- Pd5Zn4Al (No. 123): r2SCAN meta-GGA E_form -0.66 eV/atom
- SnO2 (No. 227): DFT-LDA E_form -1.59 eV/atom [experiment: SnO2 (tetragonal, P42/mnm): formation enthalpy -577.63 kJ/mol (298 K)]
- chalcopyrite CuInSe2 (No. 122): r2SCAN meta-GGA E_form -0.56 eV/atom [experiment: formation enthalpy -200 kJ/mol, or -0.52 eV/atom]
- Na3LiPtO4 (No. 8): r2SCAN meta-GGA E_form -1.32 eV/atom
- FeCo7Ni2 (No. 156): HSE06 hybrid DFT E_form -0.07 eV/atom
- Ti3GaO (Cmcm): MACE-MPA-0 (machine-learned potential) E_form -1.38 eV/atom
- Nb4Ru5Co (No. 12): optPBE-vdW (remark: doubtful: it includes the strain energy of another functional's geometry) E_form -0.22 eV/atom
- SnSi3CGe3 (No. 38): r2SCAN meta-GGA (remark: doubtful: it includes the strain energy of another functional's geometry) E_form 0.46 eV/atom
- NbSn2TeS3Se2 (Cm): HSE06+D3(BJ) (remark: doubtful: it includes the strain energy of another functional's geometry) E_form -0.56 eV/atom
- In5N2PAs2 (No. 44): HSE06 hybrid DFT (remark: doubtful: it includes the strain energy of another functional's geometry) E_form -0.03 eV/atom
- Cs2ZnF5 (No. 123): TM (remark: doubtful: it includes the strain energy of another functional's geometry) E_form -2.40 eV/atom
- Li6Ba4TaNbN8 (No. 5): DFT-LDA (remark: doubtful: it includes the strain energy of another functional's geometry) E_form -1.31 eV/atom
- Mn2AlGaGe2 (No. 74): PET-OMat-S (machine-learned potential) E_form -0.18 eV/atom
- RhCuAg7 (No. 44): r2SCAN+SOC (remark: doubtful: it includes the strain energy of another functional's geometry) E_form 0.11 eV/atom
- NiCu (No. 12): vdW-DF-cx (remark: doubtful: it includes the strain energy of another functional's geometry) E_form 0.04 eV/atom
- Zn7HgSe2Te4S2 (P1): r2SCAN meta-GGA (remark: doubtful: it includes the strain energy of another functional's geometry) E_form -0.62 eV/atom